{"formula": "wurtzite zinc oxide", "case": "missing O atom adjacent to Ag substituting for Zn, in its lowest form at each charge", "xc": "HSE06", "remark": "not checked against measurements", "formation enthalpy change ΔHf of the defect (q = -1, EF = E_VBM) at -1.5% hydrostatic volumetric strain [meV]": -50, "formation enthalpy change ΔHf of the defect (q = -1, EF = E_VBM) at +1.5% hydrostatic volumetric strain [meV]": 36, "formation enthalpy change of the defect in charge state -1 with -2% equibiaxial strain in the (001) plane, Fermi energy at the valence-band edge [meV]": -124, "formation enthalpy change of the defect in charge state -1 with +2% equibiaxial strain in the (001) plane, Fermi energy at the valence-band edge [meV]": 87, "formation enthalpy change of the defect in charge state -1 with uniaxial loading along [100] to -1% strain, preferred orientation, Fermi energy at the valence-band edge [meV]": -33, "formation enthalpy change of the defect in charge state -1 with uniaxial loading along [100] to +1% strain, preferred orientation, Fermi energy at the valence-band edge [meV]": -4}